Simulation summary

FrGeF5 [Imma] by DFT (r2SCAN) → closest Ge–F contact distance 1.76 Å, closest Fr–F contact distance 3.10 Å
Fr$_3$Ag$_2$F$_9$ [P-3m1] by DFT (r2SCAN) → closest Ag–F contact distance 2.03 Å, closest Fr–F contact distance 3.10 Å
Pb$_2$CuCl$_6$ [P2$_1$/c] by r2SCAN+rVV10 → closest Cu–Cl contact distance 2.28 Å, closest Pb–Cl contact distance 2.85 Å
Ni$_3$Au$_2$Ga$_2$ [R-3m] by DFT (r2SCAN) → closest Ni–Ga contact distance 2.37 Å, closest Ni–Au contact distance 2.62 Å